{"formula": "Al4Pt2Ti", "sg": "R-3m, #166", "xc": "rSCAN", "magnetization M [μB/atom]": 0.13}
{"formula": "Pd8Zr", "sg": "I4/mmm, #139", "xc": "EAM (force field)", "incompressibility [GPa]": 152}